{"compound": "Sn3Pd2", "space_group": "P63/mmc, #194", "system": "substitutional Ag on the Pd site (Ag_Pd), 1 in 12", "method": "r²SCAN", "energy of substitution [eV]": 1.4}
{"compound": "VBa2N3", "space_group": "Cmcm, #63", "system": "substitutional C on the N site (C_N) (6-fold site), 1 in 18", "method": "GGA-PBEsol", "energy of substitution [eV]": 3.3}
{"compound": "CsCl-type FeSi", "system": "substitutional Sb on the Si site (Sb_Si), 1 in 16", "method": "MS-PBEl", "remark": "doubtful: it includes the strain energy of another functional's geometry", "energy of substitution [eV]": 3.8}
{"compound": "AlMn3Sc2", "space_group": "R-3m, #166", "system": "substitutional Lu on the Sc site (Lu_Sc), 1 in 8", "method": "GGA-PBEsol", "energy of substitution [eV]": 0.4}